| Crystal | Functional | Remark | Result |
|---|---|---|---|
| ZnO (10-10) on a MgGeN2 (100) substrate, lattice match 2 | r²SCAN+rVV10 | - | interfacial work of separation 3.16 J/m2; d_min (film–substrate) 1.86 Å; interface dipole 0.112 eV |
| NaF (100) on a Na4OI2 (001) substrate, lattice match 2 | r²SCAN+rVV10 | - | interfacial work of separation 0.172 J/m2; d_min (film–substrate) 2.83 Å; interface dipole -0.255 eV |
| Fm-3m BaF2(110) on P3121 B2O3(01-11) | r²SCAN+rVV10 | - | interfacial work of separation 0.525 J/m2; d_min (film–substrate) 1.45 Å; interface dipole -1.69 eV |
| Mo (111) on a bcc W (111) substrate, lattice match 3 | r²SCAN+rVV10 | - | interfacial work of separation 7.84 J/m2; d_min (film–substrate) 2.72 Å; work function of Mo minus that of W -0.264 eV |
| P63/mmc MoTe2(0001) on Pnma MoO3(100) | r²SCAN+rVV10 | - | interfacial work of separation 0.250 J/m2; d_min (film–substrate) 3.23 Å; interface dipole -1.63 eV |
| Fm-3m Ar(110) on Ia-3 Lu2O3(110) | r²SCAN+rVV10 | - | interfacial work of separation 0.210 J/m2; d_min (film–substrate) 2.93 Å; interface dipole -0.314 eV |
| Fd-3m NdPt2(100) on Pnma SrSnO3(010) | r²SCAN+rVV10 | this method failed a lab check: work of separation | interfacial work of separation 3.63 J/m2 |
| SrO (100) on a Ba4As2O (001) substrate, lattice match 2 | r²SCAN+rVV10 | - | interfacial work of separation 0.517 J/m2; d_min (film–substrate) 2.64 Å; interface dipole -0.758 eV |